| formula | space group | system | theory | remark | result |
|---|---|---|---|---|---|
| W | Im-3m | vacancy-assisted Be migration, occupying the W lattice site, associated with a missing W atom | r2SCAN | this method missed its lab check on differences between solutes | activation energy of diffusion with equilibrium vacancies 5.41 eV; activation energy of diffusion at a fixed vacancy concentration 1.80 eV |
| HfB2 | P6/mmm | vacancy-assisted Rh migration, at a Hf lattice site with a paired Hf vacancy, rich limits bounded by the pure elements or by spontaneously forming vacancies, no competing compounds included | optB86b-vdW on r2SCAN geometries | the same calculation in r2SCAN missed its lab check; may not be converged with the cell's size; diffusion in real samples may be far faster | activation energy of diffusion with equilibrium vacancies (Hf-rich) 9.23 eV; activation energy of diffusion with equilibrium vacancies (B-rich) 6.10 eV |
| W2C | P-31m | V migration by the vacancy mechanism, on W's site, paired with a vacancy of W, rich limits set by the pure elements or spontaneous vacancies, ignoring other compounds | PBEsol on r2SCAN geometries | the same calculation in r2SCAN missed its lab check; diffusion in real samples may be far faster | activation energy of diffusion with equilibrium vacancies (W-rich) 4.50 eV; activation energy of diffusion with equilibrium vacancies (C-rich) 4.39 eV |
| V2AlC | P63/mmc | vacancy-assisted Zn migration, occupying the Al lattice site, associated with a missing Al atom | r2SCAN | this method missed its lab check; diffusion in real samples may be far faster | activation energy of diffusion with equilibrium vacancies (against bulk Al) 3.87 eV |